| Formula | Symmetry | Method | Energy above competing phases [meV/atom] |
|---|---|---|---|
| orthorhombic manganese(II) chromate | Pca2<sub>1</sub> | r2SCAN+U | 66 |